Calculated properties

formation of C* and O* from CO* on the Mo(110) facet with O preadsorbed at an areal density of 10.7 nm⁻², lateral cell area: 1.12 nm² by rev-vdW-DF2 (remark: this method missed its lab check on clean surfaces' barriers; the layer has a lower arrangement that the search missed; the layer rearranges into a higher form than its reference, and a lower one may exist) → forward activation barrier from the adsorbed reactant 1.06 eV, reverse activation barrier from the separately adsorbed products 2.54 eV, coverage-induced shift of the transition-state energy from its clean-surface value, both relative to the gas phase 0.55 eV
the reaction RuO(acac)* → Ru(acac)* + O* on Ru(10-15), acac: acetylacetonate by r2SCAN+rVV10//rev-vdW-DF2 (remark: the same calculation in rev-vdW-DF2 missed its lab check) → forward activation barrier from the adsorbed reactant 0.69 eV